Formula; Space group; Case; Functional; Remark; Result
Ba3Sr; C2/m; (100) surface, 12.2 Å film; vdW-DF; -; DOS within ~0.2 eV of EF 1.090 states/eV per atom
rhombohedral BaAuZnIn; R3m; (11-20) face, 11.4 Å film; r2SCAN meta-GGA; doubtful; DOS within ~0.2 eV of EF 0.472 states/eV per atom
Ti3Au4; I4/mmm; -; r2SCAN meta-GGA; -; "DOS within ~0.2 eV of EF 0.516 states/eV per atom; spin polarization P close to the Fermi level 9.16 %; maximum site-projected spin moment 0.544 μB"
rhombohedral IrRh2CoAl4; R-3m; (10-10) face, 3.6 Å film; HSE06 hybrid DFT; -; "DOS within ~0.2 eV of EF 0.275 states/eV per atom; spin polarization P close to the Fermi level -4.34 %; maximum site-projected spin moment 1.981 μB"
EuOBr; P4/nmm; (101) surface, 10.6 Å film; DFT (PBEsol); -; "DOS within ~0.2 eV of EF 1.740 states/eV per atom; spin polarization P close to the Fermi level 99.99 %; maximum site-projected spin moment 6.126 μB"
monoclinic W2P3; C2/m; (001) face, 7.6 Å film; DFT (PBEsol); -; DOS within ~0.2 eV of EF 0.620 states/eV per atom
Mg2Tl; P-62m; -; DFT (PBEsol); -; DOS within ~0.2 eV of EF 0.403 states/eV per atom
tetragonal Ti2WRu; P4/mmm; (110) face, 10.9 Å film; MS0; -; DOS within ~0.2 eV of EF 1.099 states/eV per atom
orthorhombic LaCo2Zn5; Immm; -; HSE06 hybrid DFT; -; DOS within ~0.2 eV of EF 0.391 states/eV per atom
tetragonal HfTi2C2N; I4mm; (110) face, 4.4 Å film; r2SCAN meta-GGA; -; DOS within ~0.2 eV of EF 0.284 states/eV per atom
tetragonal Ir3Co4Pt; P4mm; (110) face, 3.7 Å film; r2SCAN meta-GGA; doubtful; DOS within ~0.2 eV of EF 0.902 states/eV per atom
monoclinic Ag4Zn; C2/m; (001) face, 9.0 Å film; HSE06 hybrid DFT; doubtful; DOS within ~0.2 eV of EF 0.258 states/eV per atom